Calculated properties

Crystal & Symmetry & System & Method & Remark & E$_f$ [eV] \\
\hline
Pd$_2$InSb & P4/mmm & neutral vacant Sb site, supercell size: 32 atoms, reference: pure elements & PET-OMat-S (machine-learned potential) & - & 0.4 \\
Bi$_2$Sb$_2$Se$_3$Te$_3$ & - & neutral Te-on-Se antisite defect (next to 1 Bi and 2 Sb) in a sheet, supercell size: 20 atoms, reference: pure elements & PET-OMat-S (machine-learned potential) & - & 0.1 \\
ZrPI & - & neutral Zr-on-I antisite defect in a sheet, supercell size: 36 atoms, reference: pure elements & MACE-MPA-0 (machine-learned potential) & - & 3.9 \\
Hf$_4$ZrN$_5$ & C2/m & neutral H interstitial defect, supercell size: 30 atoms, reference: pure elements & LAK & doubtful: it includes the strain energy of another functional's geometry & 1.3 \\
D019 YAl3 & P63/mmc & neutral Al-on-Y antisite, 24-atom cell, Y-rich & GGA-PBEsol & - & 3.2 \\
BiSbSe$_2$Te & - & neutral vacant Se site (next to 2 Bi and 1 Sb) in a sheet, supercell size: 20 atoms, reference: pure elements & vdW-DF-cx & doubtful: it includes the strain energy of another functional's geometry & 1.5 \\
Ge$_2$Sn & P$\bar{3}$m1 & neutral Ge-on-Sn antisite defect, Sn-rich environment, 24 atoms per supercell & GGA-PBE & - & -0.4 \\
Ge5SiAsP5 & - & neutral P vacancy (site 2 of 5) in a sheet, 36-atom cell, from the pure elements & MACE-MPA-0 (machine-learned potential) & - & 1.9 \\